When the recoil ejection of SiF2 from the surface of rearranged amorphous Si3N4 with NH2 and NH, then modified by adding 6.9 HF per nm² (surface-normal impulse toward the vacuum on all of SiF2, linked to the slab by 2 Si–N bonds, its Si located 3.41 Å below the uppermost atom, 1.16 nm² cell at 0 K) is calculated with r2SCAN molecular dynamics (remark: not checked against measurements; a learned potential made the glass), the residual outward E_trans of escaped SiF3 (est., E_recoil = 14.59 eV) is 0.33 eV and the residual outward E_trans of escaped SiF3 (est., E_recoil = 15.39 eV) is 1.55 eV.